Simulation summary

Task: estimate the DFT (PBEsol) result for tetragonal NiIr<sub>2</sub>CoSi<sub>2</sub> [I-4].
Answer: bulk modulus B 230 GPa

Task: estimate the PET-OMat-S (machine-learned potential) result for tetragonal Ti<sub>5</sub>MoN<sub>6</sub> [P4/mmm].
Answer: bulk modulus B 275 GPa

Q: What does DFT (PBEsol) give for cubic RuTiLiAs [F-43m]?
A: The bulk modulus B is 164 GPa.

Task: estimate the SevenNet-0 (machine-learned potential) result for Zr4B2SbS [P-6m2].
Answer: bulk modulus B 125 GPa

Task: estimate the DFT (PBEsol) result for rhombohedral NbAl<sub>2</sub>KO<sub>6</sub> [R3].
Answer: bulk modulus B 153 GPa

Q: What does SevenNet-l3i5 (machine-learned potential) give for Zr3ON [R-3]?
A: The bulk modulus B is 215 GPa.

Q: What does EAM (force field) give for MoNi [P21/m]?
A: The bulk modulus B is 132 GPa.

Task: estimate the MACE-MPA-0 (machine-learned potential) result for tetragonal Rh<sub>3</sub>V<sub>2</sub>Nb [P4/mmm].
Answer: bulk modulus B 223 GPa